{"formula": "Ge(OH)3-OSiH3 + OH⁻ reaction (aqueous, Ge-O cleavage, SiGe oxide cluster model)", "case": "6 further explicit waters, etchant at 1 mol/L, associative path", "xc": "PBE0-D3(BJ)/SMD//B3LYP-D4", "remark": "this method missed its lab check; the change with temperature is unreliable", "log₁₀(k_TST/s⁻¹) per bond (80 °C, [etchant] = 1 M)": 7.9}
{"formula": "amorphous Ga-Zn-O with Ga:Zn = 5:1", "case": "O atom (bonded to 2 Ga and 1 Zn; to 3 Ga and 1 Zn without the defect; 1.33 Å from the defect) at an O vacancy (charge +2; the missing O was bonded to 3 Ga and 1 Zn; nearest metals Ga at 1.9 Å, Ga at 2.3 Å, Zn at 2.5 Å, Ga at 2.8 Å and Ga at 3.0 Å)", "xc": "LAK on r2SCAN geometries", "remark": "such values missed their lab check; a learned potential made the glass; includes a lasting rearrangement of the glass", "¹⁷O quadrupole coupling C_Q (eQV_zz/h) [MHz]": 4.57}
{"formula": "2H-AlN", "case": "pair made of yttrium at the aluminum position and a nitrogen monovacancy (Y_Al–V_N), charge +2, spin 1/2, about Cs symmetry, nucleus: Al with 4 N at 1.88 to 1.94 Å, 2.95 Å from the atom with the most spin, mean of 2 alike", "xc": "r2SCAN on HSE06 geometries", "²⁷Al nuclear quadrupole coupling constant (NQCC) [MHz]": 3.82, "integrated spin magnetization in the atom's Voronoi volume [electrons]": 0.004}
{"formula": "hexagonal La2O3", "case": "pair made of silicon at the lanthanum position and strontium at the lanthanum position (Si_La–Sr_La), charge +1, spin 1/2, about C1 symmetry", "xc": "DD-PBE0 on HSE06 geometries", "remark": "a lower, rearranged state exists", "sum of La atomic spin populations [electrons]": 0.00, "sum of O atomic spin populations [electrons]": 1.00, "sum of Si atomic spin populations [electrons]": 0.00, "sum of Sr atomic spin populations [electrons]": 0.00}
{"formula": "O diffusion along the Σ5 (310)[001] symmetric tilt grain boundary in fcc Au", "xc": "DFT-PBEsol", "remark": "the same calculation in r2SCAN missed its lab check", "activation energy for diffusion along [001] (including any defect formation energy) [eV]": 0.23, "activation energy for diffusion along [1-30] (including any defect formation energy) [eV]": 0.69, "change in diffusion activation energy from bulk to boundary (direction of lowest activation energy) [eV]": -0.39, "ΔQ + E_seg for the direction of lowest activation energy, with ΔQ = Q_gb − Q_bulk [eV]": -1.15}
{"formula": "O vacancy adjacent to the Si(001)/SiO2 interface in model 3", "case": "5.7 Å into the amorphous SiO2 from interface 1, total charge 0, reaction: Si-Si + NH3 → Si-NH2 + H-Si", "xc": "r2SCAN + harmonic transition-state theory", "remark": "one path at one site in one model; an end point may not be fully relaxed; may include a change elsewhere in the stack; more than one step, with one saddle converged; the path dips below its start; only H's modes are counted, with one too many at the saddle; no tunnelling; not checked against measurements", "deuterium kinetic isotope effect (k_H/k_D) on the forward rate constant at 125 °C": 1.2, "deuterium kinetic isotope effect (k_H/k_D) on the forward rate constant at 400 °C": 1.1}
{"formula": "gas-phase dissociation Y(SMe)3⁺ → Y(SMe)2 + SMe⁺ (rearranged)", "xc": "ωB97M-V//ωB97X-D3(BJ)", "remark": "not checked against measurements", "dissociation energy (T = 0 K) [eV]": 3.72}
{"formula": "Ir", "sg": "Fm-3m, no. 225", "case": "isolated 3.95 nm thick (110) slab, 29 atomic layers, 300 K, current along [001]", "xc": "PBEsol + non-self-consistent spin-orbit coupling on rescaled r2SCAN geometries", "remark": "not checked against measurements; a lower magnetic state may have been missed", "ballistic Landauer conductance per width [G₀/nm]": 53.9, "ballistic Landauer conductance per cross-sectional area G/A [×10¹⁵ S/m²]": 1.06, "area-normalized ballistic conductance relative to bulk": 0.546, "relative conductivity σ/σ_bulk (constant-τ approximation, same τ for both)": 0.317}
{"formula": "reaction MoH2Cp2* + H* → MoH2(Cp)* + CpH* on Mo/Si-terminated tetragonal MoSi2(110)", "xc": "r2SCAN+rVV10//rev-vdW-DF2", "remark": "this method puts whole depositions too far uphill", "ΔE of reaction with adsorbates at infinite separation [eV]": -0.89}
{"formula": "AlCl3 on the Al/Rh-terminated (110) surface of RhAl at an initial F coverage of 11.9 atoms nm⁻²", "case": "1.01 nm² cell", "xc": "rev-vdW-DF2", "remark": "this method missed its lab check on clean surfaces; the surface itself rearranges; the layer rearranges into a lower form than its reference; an adsorbed state may be short-lived; it may split as it lands; may include a further rebuilding of the surface", "E_ads (negative if bound) [eV]": -1.66}
{"formula": "amorphous Ga-Zn-O with Ga:Zn = 1:5", "case": "O atom (bonded to 4 Zn; 2.69 Å from the defect) at interstitial H (charge -1; as a hydroxyl; nearest metals Zn at 2.4 Å, Zn at 2.6 Å, Zn at 2.7 Å, Zn at 2.7 Å and Zn at 2.7 Å)", "xc": "LAK on r2SCAN geometries", "remark": "such values missed their lab check; a learned potential made the glass; metals trap two of the electrons, and in HSE06 such forms are almost never as stable as charge +1; includes a lasting rearrangement of the glass", "¹⁷O quadrupole coupling C_Q (eQV_zz/h) [MHz]": 3.20}
{"formula": "reaction Ni(acac)2* → Ni(CH3C(O)CC(CH3)O)(acac)* + H* on Al/Ni-terminated NiAl(110) precovered with 11.0 H per nm²", "case": "1.64 nm² cell, acac: acetylacetonate", "xc": "optB88-vdW//rev-vdW-DF2", "remark": "the same calculation in rev-vdW-DF2 missed its lab check on clean surfaces' barriers", "barrier height from the adsorbed reactant to the transition state [eV]": 2.40, "TS energy vs. gas-phase reactant [eV]": 0.37, "E_TS(covered) − E_TS(clean), both relative to the gas phase [eV]": 0.44}
{"formula": "aqueous Si-Si cleavage reaction between HF and the Si(OH)3-Si(SiH3)3 cluster model of silicon", "case": "3 further explicit waters, etchant at 1 mol/L, associative path", "xc": "LC-ωPBE-D3(BJ)/SMD//B3LYP-D4", "remark": "this method missed its lab check; the change with temperature is unreliable", "log₁₀(k_TST/s⁻¹) per bond (80 °C, [etchant] = 1 M)": 0.8}
{"formula": "reaction Ru(acac)3* → Ru(CH3C(O)CHC(CH2)O)(acac)2* + H* on Ru(10-15) predosed with 1.2 acac per nm²", "case": "1.69 nm² cell, acac: acetylacetonate", "xc": "RPBE//rev-vdW-DF2", "remark": "the reactant is unbound in this method, so this means little", "barrier height from the adsorbed reactant to the transition state [eV]": 0.42}
{"formula": "amorphous In-Ga-O with In:Ga = 1:1", "case": "Ga atom (bonded to 5 O; 3.48 Å from the defect) at an O vacancy with one H 2.1 Å away (charge -1; as H on metal; the missing O was bonded to 1 In and 2 Ga; the metals nearest to the vacant site are Ga at 1.4 Å, In at 1.7 Å, Ga at 2.5 Å, Ga at 3.4 Å and Ga at 3.4 Å)", "xc": "DFT-r2SCAN", "remark": "not checked against measurements; a learned potential made the glass; the structure isn't a minimum in HSE06; metals trap two of the electrons, and in HSE06 such forms are almost never as stable as charge +1; without the cell's charged background, about 0.2 eV higher per unit of positive charge; with the core hole its sign may differ", "initial-state gallium 1s core-electron binding energy minus its mean value in the film without defects [eV]": -0.09, "Ga 1s binding energy shift in the initial-state approximation, relative to the same atom without the defect [eV]": 0.02}
{"formula": "initially bare MgO(100), then modified (O replaced by 2 Cl: 5.7 per nm²)", "case": "recoil ejection of Mg from the surface, kick along the outward normal to the Mg atom, which has 6 Mg-Cl bonds to the surface and lies 1.42 Å below the highest atom, 1.41 nm² cell at 0 K, one trajectory after a recoil of 11.52 eV", "xc": "r2SCAN molecular dynamics", "spin moment inside the atomic spheres of the magnesium at 125.96 fs [μB]": 0.13}